Calculated properties

zinc-blende cadmium telluride, Cd-site Ir; HSE06; distance from the Ir atom to its nearest neighbour, Te (charge +2) 2.56 Å; displacement of the Ir atom from the lattice site (charge +2) 0.05 Å; distance from the Ir atom to its nearest neighbour, Te (charge +1) 2.57 Å; displacement of the Ir atom from the lattice site (charge +1) 0.27 Å